Computed values

compound, symmetry, system, functional, net spin moment of the cell [μB], largest spin moment on one atom [μB]
A-type Y2O3, P-3m1, "N substituting for O (6-fold site), 5.56% N", DFT-PBEsol, 1, 0.688